Computed values

Compound, Space group, Theory, Remark, Result
SrCeN2, R3m, r2SCAN, the magnetic order is undecided, largest atomic moment 0.31 μB; magnetisation 0.01 T; size of the spin polarisation at Fermi level 73 %; lead of parallel spins over the best other order -1 meV per magnetic atom
ScTa2CoB4, #71, r2SCAN, -, largest atomic moment 0.19 μB; magnetisation 0.02 T; size of the spin polarisation at Fermi level 9 %; lead of parallel spins over the best other order 1 meV per magnetic atom
Rb2NiMnCl6, P4/mmm, r²SCAN+U, -, largest atomic moment 4.42 μB; magnetisation 0.00 T; lead of parallel spins over the best other order -86 meV per magnetic atom
Mo3S4, #176, r2SCAN, -, largest atomic moment 0.25 μB; magnetisation 0.10 T; size of the spin polarisation at Fermi level 61 %; lead of parallel spins over the best other order 3 meV per magnetic atom
Li3Mn2Fe3O8, #7, r2SCAN, -, largest atomic moment 3.83 μB; magnetisation 0.32 T; lead of parallel spins over the best other order -347 meV per magnetic atom
PaPS, #129, r²SCAN+rVV10, the magnetic order is undecided, largest atomic moment 0.50 μB; magnetisation 0.13 T; size of the spin polarisation at Fermi level 52 %; lead of parallel spins over the best other order 4 meV per magnetic atom
YFeO2, #166, r²SCAN+U, -, largest atomic moment 2.79 μB; magnetisation 0.00 T; lead of parallel spins over the best other order -17 meV per magnetic atom
ThCmO2(BO3), #8, r2SCAN, -, largest atomic moment 6.45 μB; magnetisation 0.00 T; lead of parallel spins over the best other order -6 meV per magnetic atom
CuMgF4, #109, r2SCAN, -, largest atomic moment 0.78 μB; magnetisation 0.00 T; lead of parallel spins over the best other order -2.9 meV per magnetic atom
LuRuO4, Cm, r2SCAN, -, largest atomic moment 1.28 μB; magnetisation 0.00 T; lead of parallel spins over the best other order -222 meV per magnetic atom
Li2CrO3, #2, r²SCAN+U, -, largest atomic moment 1.56 μB; magnetisation 0.00 T; lead of parallel spins over the best other order -23 meV per magnetic atom
MnO(OH), Pc, r2SCAN, -, largest atomic moment 3.23 μB; magnetisation 0.00 T; lead of parallel spins over the best other order -15 meV per magnetic atom